First-principles data

formula; space group; system; functional; theoretical E_gap (HOMO-LUMO) [eV]
InAl₅As₃Sb₃; P3m1, No. 156; lead-for-indium substitution, 1 of 4 replaced; HSE06; 0.000